{"compound": "Mg6ZnIn2", "space_group": "P-62m", "method": "r2SCAN+rVV10", "theoretical band gap [eV]": 0.00}
{"compound": "Ta3Zn2N", "space_group": "P4132", "system": "point defect Se_{N}, site fraction 1/4", "method": "WC", "theoretical energy of the lowest unoccupied state relative to the highest occupied state [eV]": 0.000}
{"compound": "WPd3Cu2", "space_group": "P4/mmm", "system": "(110) facet, 5.9 Å thick layer", "method": "DFT (PBEsol)", "surface energy γ [J/m2]": 2.23}
{"compound": "Sc3As2S", "space_group": "C2/c", "method": "PET-OMat-S (machine-learned potential)", "bulk modulus K [GPa]": 87}
{"compound": "Hf2ZrCN2", "space_group": "Immm", "system": "(001) facet, 9.7 Å thick layer", "method": "hybrid DFT (HSE06)", "remark": "doubtful: it includes the strain energy of another functional's geometry", "surface energy γ [J/m2]": 2.90}
{"compound": "MnBi2GeS6", "space_group": "R3", "system": "point defect Cd_{Bi} (site 1 of 2), site fraction 1/6", "method": "hybrid DFT (HSE06)", "remark": "not the ground state; doubtful: the moment doesn't fit the electron count, so bands are partly filled on this k-mesh", "total spin magnetic moment of the cell [μB]": 11, "largest atomic spin magnetic moment [μB]": 4.367}
{"compound": "CrPdAs", "space_group": "Pnma", "system": "(001) surface, 11.3 Å film", "method": "hybrid DFT (HSE06)", "magnetic moment [μ_B/atom]": 1.12}
{"compound": "AlGeTe3", "system": "point defect Va_{Te}^0 in a sheet, 40 atoms per supercell", "method": "DFT (PBEsol)", "ionisation energy [eV]": 5.27}
{"compound": "WRh3", "space_group": "P63/mmc", "system": "point defect Nb_{Rh}, site fraction 1/18", "method": "DFT (LDA)", "remark": "doubtful: it includes the strain energy of another functional's geometry", "substitution energy E_sub [eV]": 0.49}
{"compound": "InGaSSe", "space_group": "P3m1", "system": "2D slab, thickness 1 layer", "method": "PBEsol+D3(BJ)", "electron effective mass m* [m_0]": 0.19}
{"compound": "MgCrF6", "space_group": "R-3", "system": "point defect In_{Cr}, site fraction 1/4", "method": "DFT (PBEsol)", "substitution energy E_sub [eV]": 1.73}
{"compound": "paramontroseite VO2", "space_group": "Pnma", "method": "hybrid DFT (HSE06)", "magnetic moment [μ_B/atom]": 0.33}
{"compound": "Co7ReFe8", "space_group": "I4/mmm", "system": "closely spaced impurity pair", "method": "DFT (PBEsol)", "density of electronic states g(E) within roughly 0.4 eV on either side of the Fermi level [states/eV per atom]": 1.038, "spin polarization near the Fermi level [%]": -47.30, "total spin magnetic moment of the cell [μB]": 65.37, "largest atomic spin magnetic moment [μB]": 2.760}
{"compound": "Mg4Cd4S4Te3Se", "space_group": "I4/mmm", "method": "hybrid DFT (HSE06)", "theoretical band gap [eV]": 0.00}
{"compound": "RhNi4Al5", "space_group": "P4/mmm", "system": "(101) facet, 8.5 Å thick layer", "method": "SG4", "work function φ [eV]": 4.25}
{"compound": "Sc3Zr3MnSb2", "space_group": "P-62m", "system": "point defect Va_{Sb}^0, 27 atoms per supercell, pure elements as reference", "method": "hybrid DFT (HSE06)", "remark": "doubtful: it includes the strain energy of another functional's geometry", "E_f [eV]": 3.87}